First-principles data

compound	space group	system	method	remark	result
W3Re	Fm-3m	-	PBEsol	-	shear modulus μ 160 GPa; E-modulus 415 GPa
perovskite HoScO3	-	neutral vacant O site (VO)	r2SCAN	4f moments left out	change in net spin moment caused by a single vacancy 0.00 μB
LiTeBr4	Cccm	-	r2SCAN+rVV10	-	bulk modulus B0 24 GPa
ScAg2Cd	Fm-3m	(1 1 0)-oriented surface	r2SCAN	-	surface energy per unit area 1.13 J/m²
ordered In0.5Ga0.5Br2	P2/c	-	DD-r2SCANH with spin-orbit coupling	-	DD-r²SCANH direct–fundamental gap difference Eg,dir − Eg 0.10 eV
Ti2Pd5Ag4Pb	P4/mmm	-	r2SCAN	-	bulk modulus B0 127 GPa
Sc2SiSe	Cmcm	-	HSE06	-	ρ_calc 4.30 g/cm^3; energy relative to the most stable decomposition products 7 meV atom⁻¹
Cd2OS	I-42d	Cd vacancy	the study of a defect in HSE06 (with r2SCAN's lattice and size correction)	-	donor level below the CBM (HSE06) 0.16 eV
Ti4NbTe8	C2/m	(1 1 -1)-oriented surface	r2SCAN	-	DFT-r2SCAN adsorption energy of atomic chlorine -1.146 eV
DyPdPb	P-62m	(11-21)-oriented surface	RPBE	-	E_ads(H) from RPBE -0.45 eV
AgC6O2N2H5S	P21/c	-	r2SCAN+D4	-	net spin moment 0.00 Bohr magnetons per atom
ruarsite (RuAsS)	P21/c	neutral vacant As site (VAs), As-rich conditions	r2SCAN	-	ΔEf 3.28 eV
KAlSb4	Pnma	-	r2SCAN	-	net spin moment 0.00 Bohr magnetons per atom
BaMnRuP2	P4/nmm	-	r2SCAN	-	ρ_calc 5.72 g/cm^3; energy relative to the most stable decomposition products 4 meV atom⁻¹; cohesive energy 4.73 eV/atom; electronic density of states at the Fermi level N(EF) 0.26 per eV per atom
Pd3Pt4	Immm	-	r2SCAN	-	enthalpy of formation -0.02 eV/atom
WGeAs	C2/m	(2 0 -1)-oriented surface	LDA	-	workfunction 4.90 eV